AlHCl2 adsorbed on Ir(111) / r²SCAN+rVV10//rev-vdW-DF2 (remark: the same calculation in rev-vdW-DF2 missed its lab check on binding energies; a bond is so stretched that an adsorbate may be little more than its pieces) / harmonic ΔG_ads at 200 °C, 10 Pa: -2.31 eV / harmonic ΔG_ads at 300 °C, 10 Pa: -2.05 eV / harmonic ΔG_ads at 400 °C, 10 Pa: -1.79 eV
zinc blende AlN with Sc on 8.33% of the cation sites, stress-free, one quasi-random Al44Sc4N48 cell / r²SCAN+rVV10 / mean q_B(Al): 2.49 e / mean q_B(Sc): 1.87 e / mean q_B(N): -2.44 e
amorphous SiCN:H with a hydrogen content of 21 at.% (simulation cell Si₄₆N₃₂C₂₆H₂₈), reaction Si-N + NH3 → Si-NH2 + H-N of one molecule with one Si-N bond, one bond picked for low TS energy, r = 1.84 Å, attacked Si coordination: 1 N + 3 C, leaving N coordination: 3 Si (84°, 132° to the bond) / transition-state theory on r²SCAN+rVV10 (remark: not checked against measurements; the glass is a bond-switching model; rough, as the saddle's unstable mode wasn't resolved; no tunnelling or back reaction) / log10(A/s⁻¹) at 25 °C (ZPE term included in A): 12.8 / log10(A/s⁻¹) at 400 °C (ZPE term included in A): 12.7 / log10(A/s⁻¹) at 900 °C (ZPE term included in A): 12.7
alpha-aluminum oxide, complex formed by an interstitial H atom and the Al vacancy, charge -1, spin 1/2, about C1 symmetry, nucleus: O with 3 Al at 1.78 to 1.86 Å and 1 H at 2.04 Å, 3.14 Å from the atom with the most spin / r²SCAN on HSE06 geometries (remark: in a test radical the isotropic part was over 25% off the all-electron value) / isotropic ¹⁷O hyperfine constant A_iso: -6.81 MHz / electron–nuclear dipolar coupling constant T for ¹⁷O (A∥ = A_iso + 2T): -6.05 MHz
clean Cu(111) surface, reaction aniline → NHPh* + H* (by N-H scission), lateral cell area: 0.88 nm² / rev-vdW-DF2//r²SCAN+rVV10 (remark: r2SCAN+rVV10 missed its lab check on barriers) / reaction barrier from the adsorbed state: 1.40 eV / ΔE_TS (vs. separated reactants): 0.54 eV
SiBr₃CH₃(ads) on the mixed Si–Ti termination of C54-TiSi₂(131) (unit cell edges a < b < c) / rev-vdW-DF2 (remark: this method missed its lab check on binding energies) / harmonic ΔG_ads at 200 °C, 10 Pa: 0.12 eV / harmonic ΔG_ads at 300 °C, 10 Pa: 0.37 eV / harmonic ΔG_ads at 400 °C, 10 Pa: 0.62 eV
isolated Mg⁰–Xe⁰ atom pair, lowest-energy electronic solution found, classical scattering integral over the repulsive part of the pair potential, energy as E_CM / scalar-relativistic ωB97M-V (remark: not checked against measurements) / momentum transfer cross-section σ_mt at a collision energy of 100 eV: 4.25 Å² / momentum transfer cross-section σ_mt at a collision energy of 300 eV: 2.38 Å² / momentum transfer cross-section σ_mt at a collision energy of 1000 eV: 1.19 Å² / momentum transfer cross-section σ_mt at a collision energy of 3000 eV: 0.555 Å²
the gas-phase dissociation Ti(NH2)(NMe2)⁺ → Ti(NMe2) + NH2⁺ / ωB97M-V//ωB97X-D3(BJ) (remark: not checked against measurements; a ground state's spin is unsure) / D(0 K): 9.17 eV
4H-silicon carbide (P6₃mc), complex formed by an interstitial H atom and the Si vacancy, 4H polytype, charge 0, spin 3/2, on the hexagonal site of Si, about C3v symmetry, nucleus: Si with 4 C at 1.84 to 1.89 Å, 1.84 Å from the atom with the most spin, mean of 6 alike / HSE06 (remark: a state with opposed spins is lower; not HSE06's ground state; the isotropic part lacks core polarization) / ²⁹Si principal hyperfine coupling constant (smallest in magnitude): 10.6 MHz / ²⁹Si principal hyperfine coupling constant (intermediate in magnitude): 10.8 MHz / ²⁹Si principal hyperfine coupling constant of largest magnitude: 11.2 MHz
cuprite (copper(I) oxide), complex formed by a N dopant on an O site and a N dopant on an O site, charge -1, D2d symmetry, local vibrational mode: the highest of 3, 2-fold degenerate / r2SCAN (remark: its lab check passed, but had no case like this; a nearby empty level may soften the modes too much) / Δω_harm (¹⁴N → ¹⁵N at both defect N sites): -18.4 1/cm
zinc-blende boron phosphide (F4̄3m), Mo dopant on a B site, charge state -1 / PBEsol (partly with r²SCAN force constants) + T-matrix (remark: not checked against measurements; from a small supercell, whose images affect the defect strongly) / phonon-scattering resonance frequency f_res: 3.6 THz
La in place of Hf paired with a vacancy of O at the 180° domain wall on (010) in polar orthorhombic (Pca21) Hf0.5Zr0.5O2, with the tetragonal pattern kept and the polar layers in register, cations ordered in planes that alternate along c, charge +1, defect at (0, 0, 0) and (0.25, -0.25, -0.25) of the non-polar parent's cell, 3-fold O site, one defect per 53 Å² of wall, wall moving with oxygen staying in its cation tetrahedron / LDA on r²SCAN+rVV10 geometries (remark: not checked against measurements) / E_b of the pristine domain wall (same wall area): 0.080 eV